Simulation summary

MoNbZrN$_{5}$ (Pnma) by r2SCAN meta-GGA → density 5.49 g/cm³, energy above competing phases 54 meV/atom, cohesive energy 6.21 eV/atom
Sc$_{2}$NiSbO$_{6}$ (R$\bar{3}$) by r2SCAN+U+rVV10 → largest atomic moment 1.69 μB, magnetisation 0.00 T, lead of parallel spins over the best other order -5 meV per magnetic atom
BC$_{3}$N (R3m), (11$\bar{2}$0) facet by r2SCAN meta-GGA → surface energy 4.40 J/m2
CoWO6C (P2_1/c) by r2SCAN+U+rVV10 → density 6.20 g/cm³, energy above competing phases 35 meV/atom
LuScFe8B2 (P6/mmm) by r2SCAN meta-GGA → density 7.60 g/cm³, energy above competing phases 64 meV/atom, cohesive energy 5.03 eV/atom, states at Fermi level 0.36 per eV per atom
Fe2TiO5 (C2/m) by r2SCAN+U → bulk modulus 122 GPa
Ga2PdZnTe5 (P1) by r2SCAN+rVV10 → net magnetic moment 0.00 μB/atom
GaMn$_{2}$Si (I4/mmm) by r2SCAN meta-GGA → largest atomic moment 3.12 μB, magnetisation 0.00 T, size of the spin polarisation at Fermi level 0.00 %, lead of parallel spins over the best other order -99 meV per magnetic atom
TiCoBi (F-43m) by r2SCAN meta-GGA → density 9.77 g/cm³, cohesive energy 4.17 eV/atom
Be23Si5N22 (Pm), (10-1) surface by r2SCAN meta-GGA (remark: may be polar) → surface energy 2.08 J/m2
WRu$_{2}$O$_{6}$ (P4$_{2}$/mnm) by r2SCAN+U → shear modulus 97 GPa, Young's modulus 260 GPa
Zn$_{3}$CaO$_{4}$ (Cm) by derived from AFQMC on cohesion (with the RPA's size correction) → correlation contribution to the cohesive energy 1.58 eV per atom
Zr$_{3}$N$_{4}$ (C2/m) by AFQMC on cohesion (with the RPA's size correction) → cohesive energy by AFQMC 7.19 eV per atom, share of the cohesive energy that comes from correlation 40 %
full-Heusler GaFeCo$_{2}$, double counting: fixed, kelvin: 600 by PBEsol+DMFT at 600 K with a fixed double counting → magnetic ions' share of the states at the poorer edge of the gap by DMFT, taken as 0 if there is no gap or a wide band sets it 0.00 %
Sc3GaN4 (P2/m) by r2SCAN meta-GGA → formation energy -1.65 eV/atom
FeYC (P4$_{2}$/mmc), (211) facet by r2SCAN meta-GGA → surface energy 1.91 J/m2
Pt$_{5}$NiK$_{3}$ (P$\bar{3}$m1) by r2SCAN meta-GGA → largest atomic moment 1.04 μB, magnetisation 0.00 T, size of the spin polarisation at Fermi level 0.00 %
Os$_{3}$Fe$_{6}$ScY$_{2}$B$_{6}$ (R$\bar{3}$m) by r2SCAN meta-GGA → growth of the moments for 1% more volume 1.18 %
Al$_{4}$CoFe$_{3}$ (R3), nonmagnetic calculation by r2SCAN meta-GGA → volume 11.9 Å³/atom
Zr$_{3}$Fe$_{3}$Mn$_{2}$Y$_{4}$Sr$_{4}$O$_{24}$ (Cc) by HSE06 hybrid DFT → calculated least direct gap 2.10 eV
InC (P-3) by r2SCAN+rVV10 → net magnetic moment 0.00 μB/atom
AlHTe (P2$_{1}$2$_{1}$2$_{1}$) by r2SCAN+rVV10 → density 4.26 g/cm³, energy above competing phases 29 meV/atom, cohesive energy 3.16 eV/atom
LiNbVMoB6 (Pnma) by HSE06 hybrid DFT → calculated band gap 0.00 eV
Sc$_{2}$Sr$_{3}$O$_{6}$ (Cmcm) by HSE06 hybrid DFT → formation energy -3.19 eV/atom